Simulation summary

1. Bi2FeAlO6 (P4/mmm): PBEsol+DMFT largest paramagnetic-state d-shell local moment at long times 4.629 μB, maximum instantaneous local moment of a d shell 4.662 μB
2. PdZrSi (Pnma, no. 62), external pressure of 4 GPa: PBEsol+DMFT largest paramagnetic-state d-shell local moment at long times 0.000 μB, maximum instantaneous local moment of a d shell 0.798 μB, mass enhancement m*/m 1.008
3. GaCr$_{4}$Mo (F$\bar{4}$3m, no. 216): PBEsol+DMFT largest paramagnetic-state d-shell local moment at long times 0.140 μB, maximum instantaneous local moment of a d shell 1.938 μB, mass enhancement m*/m 1.232
4. W$_{3}$V$_{4}$ (I4/mmm, no. 139), +3.6% shear deformation between [110] and [001]: PBEsol+DMFT largest paramagnetic-state d-shell local moment at long times 0.203 μB, maximum instantaneous local moment of a d shell 1.847 μB, mass enhancement m*/m 1.185
5. Ta3Ru (P4/mmm): PBEsol+DMFT largest paramagnetic-state d-shell local moment at long times 0.056 μB, maximum instantaneous local moment of a d shell 1.506 μB, mass enhancement m*/m 1.035
6. InAuNi$_{2}$ (P4/mmm, no. 123): PBEsol+DMFT largest paramagnetic-state d-shell local moment at long times 0.083 μB, maximum instantaneous local moment of a d shell 0.968 μB, mass enhancement m*/m 1.489
7. ScHf4Fe5 (P4/mmm): PBEsol+DMFT largest paramagnetic-state d-shell local moment at long times 0.133 μB, maximum instantaneous local moment of a d shell 1.629 μB, mass enhancement m*/m 1.261
8. Zr2Mn (I4/mmm): PBEsol+DMFT largest paramagnetic-state d-shell local moment at long times 0.829 μB, maximum instantaneous local moment of a d shell 2.029 μB, mass enhancement m*/m 1.441